Rh6PdPt (P4/mmm) / r²SCAN / computed band gap with spin-orbit coupling 0.00 eV
WMnPd6 (P4/mmm) / r²SCAN / computed band gap with spin-orbit coupling 0.00 eV
AuBiMg$_{3}$ (P2$_{1}$/m) / HSE06 / computed band gap with spin-orbit coupling 0.00 eV
Pt2RhSb (P4/mmm) / HSE06 / computed band gap with spin-orbit coupling 0.00 eV
Hf$_{5}$InS$_{8}$ (C2/m) / r²SCAN / computed band gap with spin-orbit coupling 0.00 eV
Ag$_{2}$Au$_{5}$Ge$_{2}$ (P$\bar{1}$) / r²SCAN / computed band gap with spin-orbit coupling 0.00 eV
Al$_{2}$Ca$_{3}$Pt$_{2}$ (Pbcm) / r²SCAN / computed band gap with spin-orbit coupling 0.00 eV
BaF$_{11}$Hf$_{2}$ (Ibam) / r²SCAN / computed band gap with spin-orbit coupling 0.00 eV
SbY$_{4}$Zn (F$\bar{4}$3m) / r²SCAN / computed band gap with spin-orbit coupling 0.00 eV
Ag$_{4}$Ba$_{2}$GaSn$_{3}$ (P$\bar{4}$m2) / r²SCAN / computed band gap with spin-orbit coupling 0.00 eV
Sr5Zn2Bi (I4/mcm) / r²SCAN / computed band gap with spin-orbit coupling 0.00 eV
Cu$_{5}$Sb$_{2}$ (Ibam) / r²SCAN / computed band gap with spin-orbit coupling 0.00 eV